Computed values

## Zr6VTe2 (zirconium vanadium telluride) (P-62m, no. 189)
DFT (LDA) results
density of states within about 0.2 eV of the Fermi energy: 0.830 states/eV per atom

## 1T-TiSe2 (P-3m1)
DFT (LDA) results
density of states within about 0.2 eV of the Fermi energy: 0.323 states/eV per atom
Fermi velocity averaged over the Fermi surface: 3.944 10⁵ m/s

## Zr2TiVSi4 (zirconium titanium vanadium silicide) (Pmm2, no. 25)
optB88-vdW results
density of states within about 0.2 eV of the Fermi energy: 0.533 states/eV per atom

## KFe2As2 (potassium iron arsenide) (I4/mmm, no. 139), +1% uniaxial strain parallel to [100]
DFT (PBEsol) results
density of states within about 0.2 eV of the Fermi energy: 0.858 states/eV per atom
spin polarisation near the Fermi level: -65.41 %
maximum site-projected spin moment: 0.788 μB
strain energy E_s: 0.280 meV per atom
uniaxial tensile stress (negative in compression): 0.484 GPa

## Fe-Co compound FeCo9 (P-6m2, no. 187)
DFT (PBEsol) results
density of states within about 0.2 eV of the Fermi energy: 0.946 states/eV per atom
spin polarisation near the Fermi level: -58.88 %
maximum site-projected spin moment: 2.321 μB

## ZrNiSi2 (Pmn21), +1.6% biaxial strain in the (001) plane, other dimensions held
DFT (r2SCAN) results
density of states within about 0.2 eV of the Fermi energy: 0.265 states/eV per atom

## NbSe2, sheet
DFT (r2SCAN) results
density of states within about 0.2 eV of the Fermi energy: 0.670 states/eV per atom
mean in-plane stiffness (2D Young's modulus): 74.48 N/m

## GaRu2Al (Fm-3m)
DFT (r2SCAN) results
density of states within about 0.2 eV of the Fermi energy: 0.794 states/eV per atom
Fermi velocity averaged over the Fermi surface: 5.228 10⁵ m/s
G_VRH: 112.8 GPa
VRH-averaged elastic modulus E: 290.0 GPa
elastic stiffness c11: 341.0 GPa
elastic stiffness c12: 166.8 GPa

## ZrWC2 (zirconium tungsten carbide) (P-6m2, no. 187), +2.4% (0001) biaxial strain, out-of-plane dimension fixed
rev-vdW-DF2 results
density of states within about 0.2 eV of the Fermi energy: 0.673 states/eV per atom
Fermi velocity averaged over the Fermi surface: 2.909 10⁵ m/s
strain energy E_s: 25.27 meV per atom
half-trace of the in-plane stress tensor (compression negative): 13.55 GPa

## MoN (molybdenum nitride) (P6_3/mmc, no. 194), +1.6% (0001) biaxial strain, out-of-plane dimension fixed
DFT (LDA) results
density of states within about 0.2 eV of the Fermi energy: 0.418 states/eV per atom

## ε-Fe2N-type W2C
r2SCAN+SOC results
density of states within about 0.2 eV of the Fermi energy: 0.522 states/eV per atom
energy per atom referenced to the Pbcn structure: 12.22 meV per atom

## Si3C2Ge (P3m1, no. 156)
DFT (PBEsol) results
density of states within about 0.2 eV of the Fermi energy: 0.206 states/eV per atom

## In-Cu compound In2Cu (I4/mmm, no. 139)
PBE+D3(BJ) results
density of states within about 0.2 eV of the Fermi energy: 0.369 states/eV per atom

## W3MoN4 (P3m1)
rSCAN results
density of states within about 0.2 eV of the Fermi energy: 0.632 states/eV per atom

## C54-TiSi2, under 12 GPa pressure
DFT (r2SCAN) results
density of states within about 0.2 eV of the Fermi energy: 0.323 states/eV per atom

## BaSrCrO3 (barium strontium chromium oxide) (Imm2, no. 44)
DFT (PBEsol) results
remark: not the ground state
density of states within about 0.2 eV of the Fermi energy: 0.308 states/eV per atom
spin polarisation near the Fermi level: 55.47 %

## Co-Rh compound CoRh3 (Cmmm, no. 65), in the unit cell of CoCu3
vdW-DF-C09 results
density of states within about 0.2 eV of the Fermi energy: 1.653 states/eV per atom
Fermi velocity averaged over the Fermi surface: 3.077 10⁵ m/s
spin polarisation near the Fermi level: -32.19 %
maximum site-projected spin moment: 1.337 μB

## TaWTe4 (P-6m2)
DFT (PBEsol) results
density of states within about 0.2 eV of the Fermi energy: 0.524 states/eV per atom

## HfTaB2 (hafnium tantalum boride) (P4/mmm, no. 123)
DFT (r2SCAN) results
density of states within about 0.2 eV of the Fermi energy: 0.298 states/eV per atom
Fermi velocity averaged over the Fermi surface: 8.280 10⁵ m/s
G_VRH: 136.6 GPa
VRH-averaged elastic modulus E: 339.4 GPa
elastic stiffness c11: 386.7 GPa
elastic stiffness c12: 185.5 GPa

## ZnGeN2 (P-6m2, no. 187)
r2SCAN+rVV10 results
density of states within about 0.2 eV of the Fermi energy: 0.351 states/eV per atom
Fermi velocity averaged over the Fermi surface: 3.317 10⁵ m/s

## delta-TiN
PBE+SOC results
density of states within about 0.2 eV of the Fermi energy: 0.406 states/eV per atom
Fermi velocity averaged over the Fermi surface: 7.256 10⁵ m/s

## La2RuGaO6 (lanthanum ruthenium gallium oxide) (P4/mmm, no. 123)
DFT (PBEsol) results
density of states within about 0.2 eV of the Fermi energy: 0.330 states/eV per atom
spin polarisation near the Fermi level: -17.19 %
maximum site-projected spin moment: 0.294 μB

## GaCsSeTe (Pmm2, no. 25)
DFT (LDA) results
density of states within about 0.2 eV of the Fermi energy: 0.170 states/eV per atom
Fermi velocity averaged over the Fermi surface: 3.176 10⁵ m/s

## HfTi3N4 (hafnium titanium nitride) (Cmmm, no. 65)
TPSS results
density of states within about 0.2 eV of the Fermi energy: 0.417 states/eV per atom